* (100) face of bare copper, ordered monolayer of the thiol C6H6S (R-SH → RS* + ½ H2, R = phenyl), coverage 5.26 molecules nm⁻², 2 per surface cell: rev-vdW-DF2 (remark: this kind of calculation missed its lab check; without the metal adatoms that real thiolates bind) d_SAM (top uncoated-surface atom to top adsorbate atom, excl. H) 6.0 Å